Crystal	Space group	Method	B0 [GPa]
VCrKOS2	Imma	r²SCAN	60
Ti3Fe4O12	C2/m	r2SCAN+U	176